Simulation summary

With MACE-MPA-0 (machine-learned potential), we obtain for Al2IrMo3Ta2 (P4mm, no. 99) a shear modulus (Hill average) of 59.42 GPa, a Young's modulus (Hill average) of 162.0 GPa, an elastic constant C11 of 259.9 GPa, an elastic constant C12 of 166.7 GPa, an elastic constant C13 of 157.1 GPa and an elastic constant C33 of 300.3 GPa.
With PET-MAD-S 1.6 (machine-learned potential), we obtain for Ca2MgZn3 (R-3m, no. 166) a shear modulus (Hill average) of 25.66 GPa, a Young's modulus (Hill average) of 63.80 GPa, an elastic constant C11 of 76.40 GPa, an elastic constant C12 of 22.32 GPa, an elastic constant C13 of 22.39 GPa and an elastic constant C33 of 86.18 GPa.
With GGA-PBEsol, we obtain for ZnGa2SnAs4 (I-42m) a shear modulus (Hill average) of 37.20 GPa, a Young's modulus (Hill average) of 93.65 GPa, an elastic constant C11 of 98.05 GPa, an elastic constant C12 of 48.28 GPa, an elastic constant C13 of 47.48 GPa and an elastic constant C33 of 99.46 GPa.
Calculations on Hg3Se7Zn4 (R3, no. 146) with PET-OMat-S (machine-learned potential) yield a shear modulus (Hill average) of 20.54 GPa, a Young's modulus (Hill average) of 54.06 GPa, an elastic constant C11 of 81.69 GPa, an elastic constant C12 of 34.90 GPa, an elastic constant C13 of 29.81 GPa and an elastic constant C33 of 88.19 GPa.
Calculations on Al3AsInPSb2 (Cm, no. 8) with PET-MAD-S 1.6 (machine-learned potential) yield a shear modulus (Hill average) of 30.01 GPa, a Young's modulus (Hill average) of 76.91 GPa, a highest zone-centre vibration of the computed cell of 370.3 cm⁻¹, an energy of mixing from InAl3As2Sb2 and InAl3P2Sb2 in the Cm structure of 6.316 meV/atom, a Poisson's ratio (Hill average) of 0.281 and a Vickers hardness (empirical estimate) of 4.532 GPa.
With PET-MAD-S 1.6 (machine-learned potential), we obtain for Cu2MoRh4W (Cmmm, no. 65) a shear modulus (Hill average) of 87.06 GPa, a Young's modulus (Hill average) of 232.5 GPa, a highest zone-centre vibration of the computed cell of 247.0 cm⁻¹, an energy of mixing from WRh2Cu and MoRh2Cu in the I4/mmm structure of -0.220 meV/atom, a Poisson's ratio (Hill average) of 0.335 and a longitudinal speed of sound in a polycrystal of 5.319 km/s.
Calculations on LiO4PZn (I-4, no. 82) with MACE-MPA-0 (machine-learned potential) yield a shear modulus (Hill average) of 29.65 GPa, a Young's modulus (Hill average) of 76.81 GPa, an elastic constant C11 of 94.54 GPa, an elastic constant C12 of 38.73 GPa, an elastic constant C13 of 53.05 GPa and an elastic constant C33 of 84.00 GPa.
With PET-OMAD-S (machine-learned potential), we obtain for C3Hf2Ti (I4/mmm, no. 139) a shear modulus (Hill average) of 165.5 GPa, a Young's modulus (Hill average) of 400.9 GPa, an elastic constant C11 of 447.7 GPa, an elastic constant C12 of 162.0 GPa, an elastic constant C13 of 86.58 GPa and an elastic constant C33 of 517.7 GPa.
Calculations on LiOSY (P4/nmm, no. 129) with PET-MAD-S 1.6+D3(BJ) (machine-learned potential) yield a shear modulus (Hill average) of 41.96 GPa, a Young's modulus (Hill average) of 105.7 GPa, an elastic constant C11 of 179.1 GPa, an elastic constant C12 of 33.73 GPa, an elastic constant C13 of 30.84 GPa and an elastic constant C33 of 119.9 GPa.
With SevenNet-l3i5 (machine-learned potential), we obtain for Ir5Pt (P4/mmm, no. 123) a shear modulus (Hill average) of 99.64 GPa, a Young's modulus (Hill average) of 270.8 GPa, an elastic constant C11 of 480.0 GPa, an elastic constant C12 of 209.4 GPa, an elastic constant C13 of 272.1 GPa and an elastic constant C33 of 416.5 GPa.
Calculations on AgNiPt8 (P2/m, no. 10) with EAM (force field) yield a shear modulus (Hill average) of 65.64 GPa, a Young's modulus (Hill average) of 181.3 GPa, a highest zone-centre vibration of the computed cell of 218.4 cm⁻¹, an energy of mixing from Pt4Ni and Pt4Ag in the R-3m structure of 19.95 meV/atom, a Poisson's ratio (Hill average) of 0.381 and a longitudinal speed of sound in a polycrystal of 4.189 km/s.
Calculations on Li2MgRb2Se4Zn (C222, no. 21) with GGA-PBEsol yield a shear modulus (Hill average) of 15.63 GPa, a Young's modulus (Hill average) of 39.03 GPa, a highest zone-centre vibration of the computed cell of 419.7 cm⁻¹, an energy of mixing from RbLiZnSe2 and RbLiMgSe2 in the I-4m2 structure of 3.202 meV/atom, a Poisson's ratio (Hill average) of 0.249 and a longitudinal speed of sound in a polycrystal of 3.421 km/s.
With PET-OMat-S (machine-learned potential), we obtain for Ag4CuIn3 (P-6m2, no. 187) a shear modulus (Hill average) of 10.80 GPa, a Young's modulus (Hill average) of 30.56 GPa, an elastic constant C11 of 83.08 GPa, an elastic constant C12 of 58.06 GPa, an elastic constant C13 of 39.82 GPa and an elastic constant C33 of 94.37 GPa.
With Stillinger-Weber (force field), we obtain for Hg3Se4Zn (I-42m, no. 121) a shear modulus (Hill average) of 20.86 GPa, a Young's modulus (Hill average) of 55.57 GPa, an elastic constant C11 of 76.48 GPa, an elastic constant C12 of 44.19 GPa, an elastic constant C13 of 44.54 GPa and an elastic constant C33 of 76.44 GPa.
With GGA-PBEsol, we obtain for Ag2AlInSe4 (I-4, no. 82) a shear modulus (Hill average) of 16.08 GPa, a Young's modulus (Hill average) of 44.14 GPa, an elastic constant C11 of 72.70 GPa, an elastic constant C12 of 51.51 GPa and an elastic constant C13 of 50.90 GPa.
With PET-OMAD-S (machine-learned potential), we obtain for Ga5PAs3Sb (Imm2) a shear modulus (Hill average) of 35.92 GPa, a Young's modulus (Hill average) of 90.57 GPa, a Poisson's ratio (Hill average) of 0.261, a Vickers hardness (empirical estimate) of 5.424 GPa, a longitudinal speed of sound in a polycrystal of 4.623 km/s and a transverse speed of sound in a polycrystal of 2.630 km/s.
With PET-OMat-S (machine-learned potential), we obtain for GeTiZr (P-62m, no. 189) a shear modulus (Hill average) of 66.57 GPa, a Young's modulus (Hill average) of 169.9 GPa, an elastic constant C11 of 207.7 GPa, an elastic constant C12 of 81.58 GPa, an elastic constant C13 of 95.32 GPa and an elastic constant C33 of 177.7 GPa.
With SevenNet-0 (machine-learned potential), we obtain for Ag2HgS3SeSi (Cm, no. 8) a shear modulus (Hill average) of 11.56 GPa, a Young's modulus (Hill average) of 32.06 GPa, a Poisson's ratio (Hill average) of 0.387, a longitudinal speed of sound in a polycrystal of 3.419 km/s, a transverse speed of sound in a polycrystal of 1.470 km/s and an elastic Debye temperature of 171.3 K.
Calculations on AlGaS4Sr (P4/nbm, no. 125) with Hartree-Fock yield a shear modulus (Hill average) of 20.62 GPa, a Young's modulus (Hill average) of 51.24 GPa, an elastic constant C11 of 47.63 GPa, an elastic constant C12 of 21.95 GPa and an elastic constant C13 of 13.49 GPa.
Calculations on Cd3Zn4S7 (R3m) with SevenNet-l3i5 (machine-learned potential) yield a shear modulus (Hill average) of 20.54 GPa, a Young's modulus (Hill average) of 55.48 GPa, an elastic constant C11 of 91.94 GPa, an elastic constant C12 of 45.65 GPa, an elastic constant C13 of 42.14 GPa and an elastic constant C33 of 113.3 GPa.
Calculations on Pd7Ti (Fm-3m, no. 225) with PET-OMat-S (machine-learned potential) yield a shear modulus (Hill average) of 55.72 GPa, a Young's modulus (Hill average) of 150.3 GPa, an elastic constant C11 of 207.3 GPa, an elastic constant C12 of 144.3 GPa, an elastic constant C44 of 81.61 GPa and a Poisson's ratio (Hill average) of 0.348.
Calculations on CoAgSn2 (P-3m1) with PET-OMat-S (machine-learned potential) yield a shear modulus (Hill average) of 26.45 GPa, a Young's modulus (Hill average) of 71.20 GPa, an elastic constant C11 of 111.8 GPa, an elastic constant C12 of 67.81 GPa, an elastic constant C13 of 52.37 GPa and an elastic constant C33 of 124.0 GPa.
With MACE-MPA-0 (machine-learned potential), we obtain for TiTaMnPt (F-43m) (remark: doubtful: the cell is unstable against strain in DFT) a shear modulus (Hill average) of 14.11 GPa, a Young's modulus (Hill average) of 41.16 GPa, an elastic constant C11 of 168.2 GPa, an elastic constant C12 of 166.2 GPa, an elastic constant C44 of 42.42 GPa and a Poisson's ratio (Hill average) of 0.459.
With PET-MAD-S 1.6 (machine-learned potential), we obtain for As4Ga3In2Sb (I-4m2, no. 119) a shear modulus (Hill average) of 30.55 GPa, a Young's modulus (Hill average) of 77.65 GPa, an elastic constant C11 of 102.4 GPa, an elastic constant C12 of 24.44 GPa, an elastic constant C13 of 41.70 GPa and an elastic constant C33 of 87.56 GPa.
With SevenNet-0 (machine-learned potential), we obtain for KRbGa2Te4 (I422) a shear modulus (Hill average) of 5.92 GPa, a Young's modulus (Hill average) of 15.63 GPa, a highest zone-centre vibration of the computed cell of 199.4 cm⁻¹, an energy of mixing from RbGaTe2 and KGaTe2 in the I4/mcm structure of 1.602 meV/atom, a Poisson's ratio (Hill average) of 0.319 and a longitudinal speed of sound in a polycrystal of 2.193 km/s.
Calculations on AsInS (P21/m, no. 11) with GGA-PBEsol yield a shear modulus (Hill average) of 24.73 GPa, a Young's modulus (Hill average) of 65.50 GPa, a Poisson's ratio (Hill average) of 0.324, a longitudinal speed of sound in a polycrystal of 4.064 km/s, a transverse speed of sound in a polycrystal of 2.072 km/s and an elastic Debye temperature of 249.3 K.
With PET-OMAD-S+D3(BJ) (machine-learned potential), we obtain for KLiMgTe2 (P3m1) a shear modulus (Hill average) of 15.18 GPa, a Young's modulus (Hill average) of 38.31 GPa, an elastic constant C11 of 49.23 GPa, an elastic constant C12 of 20.94 GPa, an elastic constant C13 of 15.07 GPa and an elastic constant C33 of 42.09 GPa.
With GGA-PBEsol, we obtain for AlNaO6Pb2 (R3, no. 146) a shear modulus (Hill average) of 60.58 GPa, a Young's modulus (Hill average) of 154.3 GPa, an elastic constant C11 of 212.7 GPa, an elastic constant C12 of 96.00 GPa and an elastic constant C13 of 61.59 GPa.
With PET-OMAD-S (machine-learned potential), we obtain for BCu3La (Pm-3m, no. 221) a shear modulus (Hill average) of 16.71 GPa, a Young's modulus (Hill average) of 47.67 GPa, an elastic constant C11 of 184.0 GPa, an elastic constant C12 of 69.23 GPa, an elastic constant C44 of 4.81 GPa and a Poisson's ratio (Hill average) of 0.426.
Calculations on TiMo2 (Fd-3m) with MACE-MPA-0 (machine-learned potential) yield a shear modulus (Hill average) of 72.15 GPa, a Young's modulus (Hill average) of 193.9 GPa, an elastic constant C11 of 278.4 GPa, an elastic constant C12 of 171.6 GPa, an elastic constant C44 of 88.27 GPa and a highest zone-centre vibration of the computed cell of 246.2 cm⁻¹.
With PET-MAD-S 1.6 (machine-learned potential), we obtain for Hg3SSe2 (Cc, no. 9) a shear modulus (Hill average) of 12.84 GPa, a Young's modulus (Hill average) of 35.42 GPa, a Poisson's ratio (Hill average) of 0.380, a longitudinal speed of sound in a polycrystal of 2.933 km/s, a transverse speed of sound in a polycrystal of 1.292 km/s and an elastic Debye temperature of 142.2 K.
With PET-MAD-S 1.6 (machine-learned potential), we obtain for BrC2LiN2 (C2/m, no. 12) a shear modulus (Hill average) of 11.22 GPa, a Young's modulus (Hill average) of 28.32 GPa, a Poisson's ratio (Hill average) of 0.263, a longitudinal speed of sound in a polycrystal of 4.015 km/s, a transverse speed of sound in a polycrystal of 2.278 km/s and an elastic Debye temperature of 288.9 K.